Calculated properties

When an O atom (bonded to 3 In; 2.22 Å from the defect) at interstitial H (charge -1; as a hydroxyl; nearest metals Zn at 2.5 Å, In at 2.6 Å, In at 2.7 Å, In at 2.7 Å and In at 2.7 Å) in melt-quenched amorphous InGaZnO4 (quench rate 3 K/ps) is calculated with r2SCAN meta-GGA (remark: such values missed their lab check; a learned potential made the glass; metals trap two of the electrons, and in HSE06 such forms are almost never as stable as charge +1; includes a lasting rearrangement of the glass), the oxygen-17 quadrupolar coupling C_Q is 5.04 MHz and the quadrupole asymmetry parameter η is 0.54.
When the reaction Cu(dmap)2* → Cu(CH3N(CH3)CH2C(CH3)O)(dmap)* + H* on Al-terminated θ-CuAl2(001) precovered with 16.4 H per nm² (1.83 nm² cell, dmap: 1-dimethylamino-2-propoxide) is calculated with r2SCAN+rVV10//rev-vdW-DF2 (remark: the same calculation in rev-vdW-DF2 missed its lab check on clean surfaces' barriers; the saddle has no imaginary mode on a rigid slab; the surface itself rearranges; the layer rearranges into a higher form than its reference, and a lower one may exist; may include a further rebuilding of the surface), the TS energy vs. gas-phase reactant is -2.31 eV.
When interstitial Ta in cubic Sc2O3 in Ia-3 is calculated with HSE06 hybrid DFT, the r_min(Ta–O), charge state q = -1 is 2.21 Å.
When Co(acac)2 adsorbed on Co/Si-terminated CoSi(100) precovered with 3.8 I per nm² (1.56 nm² cell, acac: acetylacetonate) is calculated with rev-vdW-DF2 (remark: this method missed its lab check on clean surfaces; a pose with a barely broken bond is lower; an adsorbed state may be short-lived; the search may have missed a lower arrangement of the layer), the E_ads (negative if bound) is -2.02 eV and the shift in adsorption energy vs. the clean surface (positive if weaker) is 0.88 eV.